DFT results

Q: What does PET-MAD-S 1.6 (machine-learned potential) give for Nb6Si2CN3 (Amm2) (remark: doubtful: the cell and its end members may not have kept one structure)?
A: The Nb$_2$CN–Nb$_2$SiN mixing energy (Amm2 endmembers as reference) is 156.1 meV per atom.